Computed values

SG4 predicts that orthorhombic rubidium copper iodide Rb₃CuI₂ (space group Immm) has a frequency of the lowest Γ-point optical mode (negative values denote imaginary frequencies) of 34.44 cm-1.
MACE-MPA-0 (machine-learned potential) gives hexagonal Ti₃Ir₂NiGa₃ intermetallic (space group P6̄2m) a frequency of the lowest Γ-point optical mode (negative values denote imaginary frequencies) of 66.64 cm-1.